Compound, Symmetry, Theory, Result
B3KO7Se, "P2_1/c, no. 14", HSE06, calculated least direct gap 6.03 eV; calculated band gap with spin-orbit coupling 6.02 eV
NaY(CO3)2 (sodium yttrium double carbonate), "C2/c, no. 15", r2SCAN, calculated least direct gap 4.78 eV
RhS6Sc3, "R-3, no. 148", HSE06, calculated least direct gap 1.67 eV; calculated band gap with spin-orbit coupling 1.41 eV
BrClCsRb, "F-43m, no. 216", HSE06, calculated least direct gap 6.07 eV; calculated band gap with spin-orbit coupling 5.95 eV
Po2Th, "P-3m1, no. 164", HSE06, calculated least direct gap 1.86 eV; calculated band gap with spin-orbit coupling 0.83 eV; calculated least direct gap with spin-orbit coupling 1.14 eV
Li2S6UV2, "C2/m, no. 12", HSE06, calculated least direct gap 1.13 eV
MgO3Pt, "R3c, no. 161", HSE06, calculated least direct gap 2.82 eV; calculated band gap with spin-orbit coupling 2.73 eV; calculated least direct gap with spin-orbit coupling 2.80 eV
Cl4Cu2Hg, "P-42m, no. 111", r2SCAN, calculated least direct gap 0.32 eV; calculated band gap with spin-orbit coupling 0.28 eV
Ba3Fe2O6, "I4/mmm, no. 139", HSE06, calculated least direct gap 3.17 eV
AlS8Ti4, "R-3m, no. 166", HSE06, calculated least direct gap 0.37 eV
C10H12MnN2O6, C2/c, HSE06, calculated least direct gap 5.00 eV
AsKNaRb, "P-3m1, no. 164", HSE06, calculated least direct gap 0.74 eV; calculated band gap with spin-orbit coupling 0.67 eV
O12Se2Ta3Tl, "P-3m1, no. 164", HSE06, calculated least direct gap 4.19 eV; calculated band gap with spin-orbit coupling 4.11 eV; calculated least direct gap with spin-orbit coupling 4.11 eV
Br6GdK3, "C2, no. 5", HSE06, calculated least direct gap 5.61 eV
Tl3YbS3, P21/m, HSE06, calculated least direct gap 1.57 eV
Cs2NaCl3, Cmcm, HSE06, calculated least direct gap 6.23 eV; calculated band gap with spin-orbit coupling 6.21 eV
Gd2O5Ti, "P2_1/c, no. 14", HSE06, calculated least direct gap 5.67 eV
CrFO4P, "P-1, no. 2", r2SCAN+U, calculated least direct gap 0.24 eV
Sr2FeF6, P21/c, HSE06, calculated least direct gap 4.30 eV
CH2ClF (R-31), "P2_1, no. 4", HSE06, calculated least direct gap 7.78 eV; calculated band gap with spin-orbit coupling 7.76 eV
Co2P2O7 (cobalt(II) pyrophosphate), "C2/c, no. 15", HSE06, calculated least direct gap 4.63 eV
Ga9O2S13Tl3, "P-6, no. 174", HSE06, calculated least direct gap 3.02 eV; calculated band gap with spin-orbit coupling 2.82 eV; calculated least direct gap with spin-orbit coupling 2.82 eV
Ba3Pb2Cl10, R-3m, r2SCAN+rVV10, calculated least direct gap 4.47 eV; calculated band gap with spin-orbit coupling 3.37 eV
Br6CdRb4, "R-3c, no. 167", HSE06, calculated least direct gap 4.57 eV; calculated band gap with spin-orbit coupling 4.42 eV
VOF (vanadium(III) oxyfluoride), "P2/m, no. 10", HSE06, calculated least direct gap 2.21 eV
CeP2S6Tl, "P2_1/c, no. 14", HSE06, calculated least direct gap 3.57 eV
RbTcF8, P4/nmm, HSE06, calculated least direct gap 2.62 eV; calculated band gap with spin-orbit coupling 2.58 eV
Cd3F8K2, "C2/m, no. 12", r2SCAN, calculated least direct gap 4.61 eV
Cl4KV, "I4_1/amd, no. 141", HSE06, calculated least direct gap 3.43 eV
CaMnS3Sr, "Pnma, no. 62", HSE06, calculated least direct gap 2.92 eV
MgFe2Br8, C2/m, HSE06, calculated least direct gap 2.85 eV
C6H6O7, "P2_12_12_1, no. 19", HSE06, calculated least direct gap 6.28 eV; calculated band gap with spin-orbit coupling 6.26 eV